DFT results

Within HSE06, V_O defect in the interface region of a-ZrO2 on a-SiO2 (d = 1.3 Å from interface 2 into a-ZrO2, local coordination 3 × Zr) (remark: one site in one model; a metastable level; this method missed its lab check) is found to have a defect level (+1/0) above EV of a-ZrO2 of 3.80 eV, an Ec − E(+1/0), amorphous ZrO2 of 1.26 eV, a defect level (+1/0) above EV of a-SiO2 of 4.29 eV and an Ec − E(+1/0), amorphous SiO2 of 3.19 eV.